Simulation summary

TPSS predicts that AgAu₂Bi₂FrK₂ (C2/m, monoclinic) (remark: doubtful: it includes the strain energy of another functional's geometry) has an enthalpy of mixing ΔH_mix from the R3̄m end members FrK₂Au₃Bi₂ and FrK₂Ag₃Bi₂ of -6.120 meV atom⁻¹.

TPSS gives Ag₂AuBi₂FrK₂ (C2/m, monoclinic) (remark: doubtful: it includes the strain energy of another functional's geometry) an enthalpy of mixing ΔH_mix from the R3̄m end members FrK₂Au₃Bi₂ and FrK₂Ag₃Bi₂ of -5.822 meV atom⁻¹.